Computed values

otherwise clean Si(001)-(2×1) surface, band of the antisymmetric Ge-Si stretch of SiH bonded to two Ge and Si (mixed with the motion of the slab's own bonds; one mode per cell) at the reacting site after the step SiH2* → SiH* + H* (bridging neighbouring atoms of two dimers in one row (Ge and Ge)), cell covering 2.4 square nanometres / rev-vdW-DF2 (remark: not checked against measurements; the product may have lower forms) / IR intensity per cell with the field normal to the surface: 0.1 km/mol
bare GaAs(110) surface, band of the umbrella of CH3 bonded to Si (3 modes per cell) at the reacting site after the step SiMe3(NMe2) → SiMe3* + NMe2*, cell covering 1.4 square nanometres / r2SCAN+rVV10 (remark: not checked against measurements; the product may have lower forms) / IR intensity per cell with the field normal to the surface: 5.5 km/mol
hydroxylated (101) face of α-cristobalite SiO₂ with 4.9 OH nm⁻² present as single silanols, band of the torsion of OH bonded to Si (one mode per cell) at the reacting site after the step O-HfCl3* + iPrOH → O-HfCl2(OiPr)* + HCl (earlier: HfCl4 binds at O-H and loses Cl as HCl), cell covering 1.6 square nanometres / PBEsol (remark: not checked against measurements; another conformer than in r2SCAN+rVV10; the product may have lower forms) / IR intensity per cell with the field normal to the surface: 4.7 km/mol
zinc-blende ZnS(110), with one H2S for each top Zn, a third of them split into SH and H, band of the torsion of SH bonded to Zn (mixed with the bend of SH bonded to three Zn; the higher in wavenumber of 2 such; one mode per cell), 1.2 nm² cell / r2SCAN+rVV10 (remark: not checked against measurements) / IR intensity per cell with the field normal to the surface: 0.0 km/mol